Simulation summary

K₆PdTe₂ in P-6, #174
functional: HSE06
calculated band gap: 1.31 eV